When elpasolite-type K2LiFeF6 in #225 is calculated with r2SCAN+rVV10, the largest spin moment on one atom is 4.159 μB.
When Co2Pd2Ni3 in Imm2 is calculated with SOGGA, the net moment is 0.9 μB/atom.
We ran hybrid DFT (HSE06) on La2Y2BiSb in #74 and found that its density of states within about 0.4 eV of the Fermi level is 0.658 states/eV per atom, its shear modulus (Hill average) is 36.53 GPa, its Young's modulus (Hill average) is 90.60 GPa, its highest zone-centre vibration of the computed cell is 183.9 cm⁻¹, its energy of mixing from LaYBi and LaYSb in the P4/nmm structure is 2.100 meV/atom and its Poisson's ratio (Hill average) is 0.240.
When the (010) surface plane of NiV2S4 in #12 (7.9 Å thick film) is calculated with DFT (LDA), the work function is 5.2 eV.
We ran MACE-MPA-0 (machine-learned potential) on ordered Zn0.5Cd0.5Ac2O4 in #65 (remark: doubtful: the cell and its end members may not have kept one structure) and found that its energy of mixing from ZnAc2O4 and CdAc2O4 in the I4/mmm structure is -1.970 meV/atom.
We ran DFT (r2SCAN) on the point defect Pb(Sn) in ZrNbSn in #139 (1 out of 10) and found that its density of states within about 0.4 eV of the Fermi level is 0.562 states/eV per atom.
We ran EV93 on the point defect Fe(Rh) (next to 12 Ir) in Ir7Rh3 in #2 (1 out of 9) and found that its density of states within about 0.4 eV of the Fermi level is 1.099 states/eV per atom, its spin polarisation near the Fermi level is 2.85 %, its net spin moment of the cell is 2.52 μB and its largest spin moment on one atom is 2.742 μB.
When the (10-10) surface plane of ordered Sc0.5Ga0.5N in #166 (5.4 Å thick film) is calculated with DFT-PBEsol, the electron affinity is 2.7 eV.
When Ba2RhAgN in #123 is calculated with DFT (LDA), the density of states within about 0.4 eV of the Fermi level is 0.380 states/eV per atom.
When ScO2 in C2/m is calculated with DFT (r2SCAN), the computed band gap is 3.9 eV.
When Cu7Al in R-3m is calculated with DFT-PBEsol, the density of states within about 0.2 eV of the Fermi level is 0.310 states/eV per atom.
We ran PET-OMat-S (machine-learned potential) on Sn3HgMg4S6Te2 in I4mm and found that its volume is 25 Å³/atom.
When the point defect Mn(Nb) in L12 NbRu3 (1 out of 8) is calculated with DFT (r2SCAN), the density of states within about 0.4 eV of the Fermi level is 1.049 states/eV per atom, the spin polarisation near the Fermi level is 0.91 % and the largest spin moment on one atom is 3.230 μB.
When the (11-20) surface plane of MoSiC2 in #160 (9.3 Å thick film) is calculated with PET-MAD-S 1.6 (machine-learned potential), the surface energy is 2.1 J/m2.
When the neutral point defect V(S) (site 2 of 5) in MgZn5S5Se in #6 (24-atom host supercell) is calculated with DFT (r2SCAN), the computed widest gap near the Fermi level is 1.907 eV and the computed gap between filled and empty levels is 1.907 eV.
When the (11-20) surface plane of Sc4NiCu2Ga in #166 (4.5 Å thick film) is calculated with hybrid DFT (HSE06), the work function is 3.5 eV.